Calculated properties

crystal, symmetry, system, method, remark, result
Al, Fm-3m, "O migration by the interstitial mechanism, fcc", r²SCAN, -, ΔE_m for 3D migration 1.23 eV
3C-SiC, "F-43m, No. 216", "interstitial potassium (Kᵢ) diffusion, 1+ charge state, unpaired electrons: 2", r²SCAN, "If the spin changes on the way, to 0 unpaired electrons, the barrier in r2SCAN could be as low as 1.42 eV; If the spin changes on the way, to 0 unpaired electrons, the barrier in HSE06 could be as low as 1.24 eV", ΔE_m for 3D migration 1.58 eV
rock-salt KI, -, "migration of the iodine vacancy, 1+ charge state", RPA+ on r²SCAN's orbitals, -, migration energy for a single jump over the shortest distance (5.02 Å) 0.70 eV
InP, -, "interstitial titanium (Tiᵢ) diffusion, 2+ charge state, unpaired electrons: 2", CCSD(T) embedded in RPA+, -, ΔE_m for three-dimensional migration 1.19 eV
HfO2, Pca21, "F migration by the interstitial mechanism, polar orthorhombic, charge -1", HSE06, -, migration energy (E_m) parallel to [1 0 0] 0.84 eV
rhombohedral TaLiO₃, -, "interstitial boron (Bᵢ) diffusion, 3+ charge state", r²SCAN, this method missed its lab check, energy barrier to migration along [1 2 -1] 1.21 eV
half-Heusler PdScSb, -, "migration of the scandium vacancy, path: the easiest", HSE06 on a learned potential's paths, -, migration energy barrier 2.08 eV
ordered zinc-blende Si₀.₅Ge₀.₅, "F-43m, No. 216", "interstitial tin (Snᵢ) diffusion, 2+ charge state", r²SCAN, "In r2SCAN, at the highest saddle, a mostly empty level lies below the host's valence edge, so the defect may not quite hold this charge there; At the highest saddle the closed shell isn't the lowest electronic state", ΔE_m for 3D migration 1.63 eV
GaSb, -, "interstitial indium (Inᵢ) diffusion, 1+ charge state", r²SCAN, -, ΔE_m for three-dimensional migration 1.41 eV
rutile GeO₂, -, "interstitial argon (Arᵢ) diffusion, neutral charge state", CCSD(T) embedded in RPA+, this method missed its lab check, energy barrier to migration along [0 0 1] 0.16 eV
β-Si₃N₄, -, "interstitial aluminum (Alᵢ) diffusion, 3+ charge state", RPA+ on r²SCAN's orbitals, this method missed its lab check, energy barrier to migration along [0 0 1] 0.27 eV
La2O3, -, "Ag migration by the interstitial mechanism, hexagonal, charge +1", r²SCAN, this method missed its lab check, energy barrier for diffusion within the (0 0 1) plane 0.85 eV